Simulation summary

4H-SiC (P63mc), Rh on Si's site, 4H polytype, charge +1, on the Si site with 4 C at 1.89 to 1.90 Å, atom: Rh with 4 C at 1.97 to 2.00 Å, part of the defect by PBEsol ΔSCF on r2SCAN geometries (remark: such values missed their lab check, which had only other elements) -> core-level Rh 3d binding-energy shift (relative to interstitial Rh at charge -1) 2.43 eV